| formula | symmetry | theory | remark | ΔH$_{f}$ [eV atom⁻¹] | lab value |
|---|---|---|---|---|---|
| Ag$_{2}$Cu$_{3}$In | Cm, No. 8 | optB88-vdW | doubtful: it includes the strain energy of another functional's geometry | 0.11 | - |
| BaSrCdAs$_{2}$ | Cmc2$_{1}$, No. 36 | PBEsol | - | -0.99 | - |
| Cs4Re6Se13 | C2/c | LDA | doubtful: it includes the strain energy of another functional's geometry | -0.68 | - |
| TiNb2Ga2 | P4/mbm | MACE-MPA-0 (machine-learned potential) | - | -0.35 | - |
| LaY$_{2}$ScO$_{6}$ | Cm, No. 8 | HSE06 | - | -3.57 | - |
| NbWTi4Si2C8 | Pm, No. 6 | r2SCAN+SOC | doubtful: it includes the strain energy of another functional's geometry | -0.15 | - |
| TlGaO$_{2}$ | Ima2, No. 46 | MACE-MPA-0 (machine-learned potential) | - | -1.54 | - |
| Si$_{5}$Ge$_{3}$SnC | Cm, No. 8 | r2SCAN | - | 0.25 | - |
| ScPd$_{6}$PbGe | P$\bar{6}$, No. 174 | HSE06 | - | -0.68 | - |
| Na$_{2}$Li$_{2}$ZrO$_{4}$ | C2/m, No. 12 | AM05 | doubtful: it includes the strain energy of another functional's geometry | -2.32 | - |
| Ta$_{4}$V$_{4}$Ga$_{3}$Ge | P2/m, No. 10 | PBEsol | - | -0.27 | - |
| HfZrN2 | P-6m2 | optB88-vdW | doubtful: it includes the strain energy of another functional's geometry | -2.05 | - |
| BaPt$_{2}$In | P6$_{3}$/mmc, No. 194 | MACE-MPA-0 (machine-learned potential) | - | -0.66 | - |
| AgZnCdGaTe$_{4}$ | Pm, No. 6 | PET-MAD-S 1.6 (machine-learned potential) | - | -0.41 | - |
| ScFeIrRh | F$\bar{4}$3m, No. 216 | BLYP | doubtful: it includes the strain energy of another functional's geometry | -0.54 | - |
| BaIrRhB$_{2}$ | I$\bar{4}$m2, No. 119 | PBEsol | - | -0.51 | - |
| V$_{3}$B$_{2}$ | Cmcm, No. 63 | HSE06 | doubtful: it includes the strain energy of another functional's geometry | -0.51 | V3B2 (P4/mbm): formation enthalpy = -303.76 kJ/mol (298 K) |
| Ba3In2Sb4 | C2/m | r2SCAN | - | -0.93 | - |
| Ir2Te3 | Pbcn | LDA | doubtful: it includes the strain energy of another functional's geometry | -0.02 | - |
| HfPdCu | I4mm | HSE06 | doubtful: it includes the strain energy of another functional's geometry | -0.62 | - |
| SrS2O | Aea2 | HSE06 | doubtful: it includes the strain energy of another functional's geometry | -1.14 | - |
| MgLaSn | P4/nmm | r2SCAN | - | -0.67 | - |
| Ba$_{2}$PtNi | R3m, No. 160 | MACE-MPA-0 (machine-learned potential) | - | -0.42 | - |
| Ga$_{2}$S$_{5}$ | C2/m, No. 12 | rev-vdW-DF2 | - | -0.47 | - |